Computed values

Calculations on YAlB2O6 (R-3, No. 148) (temperature: 300, grain: 20) with GGA-PBEsol yield a largest principal value of the PBEsol BTE lattice thermal conductivity tensor at 300 K of 11.20 W/(m K), an average κ_L at 300 K without isotope scattering (PBEsol, phonon BTE) of 10.42 W/(m K), a 4ph share of the total scattering rate of heat-carrying phonons in a PBEsol phonon BTE calculation at 300 K of 4.2 %, a phonon mean free path at 50% cumulative lattice thermal conductivity at 300 K (BTE, PBEsol) of 45.0 nm, a κ_L along a at 300 K (PBEsol, phonon BTE) of 11.20 W/(m K) and a b-axis lattice thermal conductivity κ_lat at 300 K (PBEsol, phonon BTE) of 11.20 W/(m K). With GGA-PBEsol, we obtain for rhombohedral gallium fluoride (temperature: 300) a largest principal value of the PBEsol BTE lattice thermal conductivity tensor at 300 K of 11.43 W/(m K), an average κ_L at 300 K without isotope scattering (PBEsol, phonon BTE) of 8.91 W/(m K), a 4ph share of the total scattering rate of heat-carrying phonons in a PBEsol phonon BTE calculation at 300 K of 8.8 %, a phonon mean free path at 50% cumulative lattice thermal conductivity at 300 K (BTE, PBEsol) of 19.4 nm, a κ_L along a at 300 K (PBEsol, phonon BTE) of 7.62 W/(m K) and a b-axis lattice thermal conductivity κ_lat at 300 K (PBEsol, phonon BTE) of 7.62 W/(m K). Calculations on wurtzite GeSi (P6_3mc, No. 186) (temperature: 300) with GGA-PBEsol yield a largest principal value of the PBEsol BTE lattice thermal conductivity tensor at 300 K of 95.22 W/(m K), an average κ_L at 300 K without isotope scattering (PBEsol, phonon BTE) of 115.19 W/(m K), a 4ph share of the total scattering rate of heat-carrying phonons in a PBEsol phonon BTE calculation at 300 K of 16.7 %, a phonon mean free path at 50% cumulative lattice thermal conductivity at 300 K (BTE, PBEsol) of 780.2 nm, a κ_L along a at 300 K (PBEsol, phonon BTE) of 95.22 W/(m K) and a b-axis lattice thermal conductivity κ_lat at 300 K (PBEsol, phonon BTE) of 95.22 W/(m K). Calculations on In2AgLiTe4 (I-4, No. 82) (temperature: 300) with GGA-PBEsol yield a largest principal value of the PBEsol BTE lattice thermal conductivity tensor at 300 K of 2.27 W/(m K), an average κ_L at 300 K without isotope scattering (PBEsol, phonon BTE) of 2.24 W/(m K), a 4ph share of the total scattering rate of heat-carrying phonons in a PBEsol phonon BTE calculation at 300 K of 29.1 %, a phonon mean free path at 50% cumulative lattice thermal conductivity at 300 K (BTE, PBEsol) of 97.6 nm, a κ_L along a at 300 K (PBEsol, phonon BTE) of 2.27 W/(m K) and a b-axis lattice thermal conductivity κ_lat at 300 K (PBEsol, phonon BTE) of 2.27 W/(m K). With GGA-PBEsol, we obtain for SmHfZr4GeNbO16 (P2221) (temperature: 300) a largest principal value of the PBEsol BTE lattice thermal conductivity tensor at 300 K of 1.92 W/(m K), an average κ_L at 300 K without isotope scattering (PBEsol, phonon BTE) of 1.48 W/(m K), a 4ph share of the total scattering rate of heat-carrying phonons in a PBEsol phonon BTE calculation at 300 K of 12.2 %, a phonon mean free path at 50% cumulative lattice thermal conductivity at 300 K (BTE, PBEsol) of 2.6 nm, a κ_L along a at 300 K (PBEsol, phonon BTE) of 1.92 W/(m K) and a b-axis lattice thermal conductivity κ_lat at 300 K (PBEsol, phonon BTE) of 1.13 W/(m K). Calculations on Sr2AgSc2Ge2VO12 (I41/acd) (temperature: 300) with GGA-PBEsol yield a largest principal value of the PBEsol BTE lattice thermal conductivity tensor at 300 K of 1.38 W/(m K), an average κ_L at 300 K without isotope scattering (PBEsol, phonon BTE) of 1.30 W/(m K), a 4ph share of the total scattering rate of heat-carrying phonons in a PBEsol phonon BTE calculation at 300 K of 22.9 %, a phonon mean free path at 50% cumulative lattice thermal conductivity at 300 K (BTE, PBEsol) of 1.7 nm, a κ_L along a at 300 K (PBEsol, phonon BTE) of 1.26 W/(m K) and a b-axis lattice thermal conductivity κ_lat at 300 K (PBEsol, phonon BTE) of 1.26 W/(m K). Calculations on Ba3(AsO4)2 (R-3m) (temperature: 300) with GGA-PBEsol yield a largest principal value of the PBEsol BTE lattice thermal conductivity tensor at 300 K of 1.02 W/(m K), an average κ_L at 300 K without isotope scattering (PBEsol, phonon BTE) of 0.95 W/(m K), a 4ph share of the total scattering rate of heat-carrying phonons in a PBEsol phonon BTE calculation at 300 K of 36.5 %, a phonon mean free path at 50% cumulative lattice thermal conductivity at 300 K (BTE, PBEsol) of 2.3 nm, a κ_L along a at 300 K (PBEsol, phonon BTE) of 0.91 W/(m K) and a b-axis lattice thermal conductivity κ_lat at 300 K (PBEsol, phonon BTE) of 0.91 W/(m K). With GGA-PBEsol, we obtain for Pb2GeTa4O13 (P2_1, No. 4) (temperature: 300) a largest principal value of the PBEsol BTE lattice thermal conductivity tensor at 300 K of 1.22 W/(m K), an average κ_L at 300 K without isotope scattering (PBEsol, phonon BTE) of 1.16 W/(m K), a 4ph share of the total scattering rate of heat-carrying phonons in a PBEsol phonon BTE calculation at 300 K of 16.2 %, a phonon mean free path at 50% cumulative lattice thermal conductivity at 300 K (BTE, PBEsol) of 2.5 nm, a κ_L along a at 300 K (PBEsol, phonon BTE) of 1.21 W/(m K) and a b-axis lattice thermal conductivity κ_lat at 300 K (PBEsol, phonon BTE) of 1.15 W/(m K).